Computed values

| Crystal | Symmetry | Method | Magnetic anisotropy energy density K calculated self-consistently with r²SCAN [MJ/m³] | Magnetocrystalline anisotropy energy (MAE) per magnetic atom from self-consistent r²SCAN calculations [meV] |
|---|---|---|---|---|
| Nb₂FeB₂ | P4/mbm | r²SCAN with spin-orbit coupling, self-consistent | -0.70 | -0.251 |
| Ta2FeB2 | P4/mbm | r²SCAN with spin-orbit coupling, self-consistent | -3.37 | -1.1842 |
| Fe5B6 | Cmmm | r²SCAN with spin-orbit coupling, self-consistent | 0.46 | 0.050 |